{"compound": "a 3-atom Re cluster on bare Si(100), with buckled dimers (p(2×2))", "system": "lowest form found, including any reaction with the surface", "method": "r2SCAN+rVV10", "remark": "an atom lies within the surface; the lowest form lies wholly beneath the top layer; it reacts with the surface, and a lower structure may well be missing", "smallest Re-Re separation within the cluster [angstrom]": 3.02, "min. distance to a surface silicon atom [angstrom]": 2.34, "net Hirshfeld spin moment of the cluster [μB]": 0.3, "cluster–substrate binding energy excluding the relaxation of the detached cluster (positive = bound) [eV]": 18.49}